a-InGaZnO4 (cooling rate 270 K/ps), O atom (neighbours Ga at 1.96 Å (which has 5 O), In at 2.08 Å (4 O), Zn at 2.24 Å (5 O), In at 2.26 Å (6 O); 3.51 Å from the defect) at an O vacancy (charge +1; the missing O was bonded to 2 In and 1 Ga; nearest metals In at 2.0 Å, In at 2.1 Å, Ga at 2.3 Å, Ga at 3.5 Å and In at 3.8 Å) / HSE06 on r2SCAN geometries (remark: not checked against measurements; a learned potential made the glass; this form is never the stable one in HSE06) / isotropic ¹⁷O hyperfine coupling -51.9 MHz / principal ¹⁷O hyperfine value (smallest in size) -35.2 MHz / principal ¹⁷O hyperfine value (middle in size) -35.4 MHz / principal ¹⁷O hyperfine value (largest in size) -85.0 MHz